DFT results

a freestanding (100)-oriented Hf0.5Zr0.5O2 thin film 4 cation layers thick, cut from the ferroelectric orthorhombic Pca2_1 phase (polar c axis, layer-by-layer Hf/Zr ordering, no adsorbates) was studied in r²SCAN+rVV10 (remark: not checked against measurements; it may have no barrier to the lower form; only metastable), where its fraction of the bulk polar displacement present at the slab centre, along the bulk polar direction equals 37 %, its absolute in-plane polar displacement of the cations with respect to the anions at mid-film equals 0.129 Å and its cation off-centring towards the positive face, measured relative to the anions at the film centre equals 0.005 Å.
a freestanding (100)-oriented ZrO2 thin film 4 cation layers thick, cut from the ferroelectric orthorhombic Pca2_1 phase (polar axis ∥ c, surface O-to-F exchange (2 F per O) at a coverage of 2 exchanged O per 26 Å² on each face) was studied in r²SCAN+rVV10 (remark: not checked against measurements), where its fraction of the bulk polar displacement present at the slab centre, along the bulk polar direction equals 102 %, its absolute in-plane polar displacement of the cations with respect to the anions at mid-film equals 0.295 Å and its magnitude of the cation off-centring relative to the anions, perpendicular to the surface, at the centre of the film equals 0.000 Å.
a free-standing (010) film of 5 cation layers cut from polar orthorhombic (Pca21) HfO2 (polar axis c, bare) was studied in r²SCAN+rVV10 (remark: not checked against measurements; it may have no barrier to the lower form; only metastable), where its fraction of the bulk polar displacement present at the slab centre, along the bulk polar direction equals 71 %, its absolute in-plane polar displacement of the cations with respect to the anions at mid-film equals 0.216 Å and its magnitude of the cation off-centring relative to the anions, perpendicular to the surface, at the centre of the film equals 0.017 Å.
Within r²SCAN+rVV10, a freestanding (10-10)-oriented film of wurtzite AlN (P63mc, 5 cation layers thick) (unpassivated) (remark: not checked against measurements) is found to have a fraction of the bulk polar displacement present at the slab centre, along the bulk polar direction of 102 %, an absolute in-plane polar displacement of the cations with respect to the anions at mid-film of 0.600 Å and a magnitude of the cation off-centring relative to the anions, perpendicular to the surface, at the centre of the film of 0.000 Å.
Within r²SCAN+rVV10, a freestanding (11-20)-oriented film of wurtzite ZnO (P63mc, 10 cation layers thick) (4 H2O(ads) per side per cell, cell area 29 Å²) (remark: not checked against measurements) is found to have a fraction of the bulk polar displacement present at the slab centre, along the bulk polar direction of 100 %, an absolute in-plane polar displacement of the cations with respect to the anions at mid-film of 0.626 Å and a magnitude of the cation off-centring relative to the anions, perpendicular to the surface, at the centre of the film of 0.000 Å.
a free-standing (11-20) film of 10 cation layers cut from wurtzite (P63mc) GaN (with 1 NH3 taken up on each face per 29 Å² cell) was studied in r²SCAN+rVV10 (remark: not checked against measurements), where its fraction of the bulk polar displacement present at the slab centre, along the bulk polar direction equals 100 %, its absolute in-plane polar displacement of the cations with respect to the anions at mid-film equals 0.640 Å and its magnitude of the cation off-centring relative to the anions, perpendicular to the surface, at the centre of the film equals 0.000 Å.